According to PBEsol, the (10-11) surface of HfCo6Si6 (space group P6/mmm) (7.3 Å film) has a vacuum work function of 5.06 eV. According to r²SCAN+rVV10, the (11-20) surface of TiNb3C2As2 (space group P3m1) (8.2 Å film) has a vacuum work function of 4.19 eV. At the PBEsol level, the tetragonal PdCu₃ (100) surface (space group I4/mmm) (film 5.5 angstroms in thickness) (remark: doubtful: the k-mesh, or the interpolation on it, may be too coarse) shows a vacuum work function of 4.76 eV. According to HSE06, the (10-10) surface of IrGa2 (space group P-62m) (12.3 Å film) has a vacuum work function of 4.74 eV.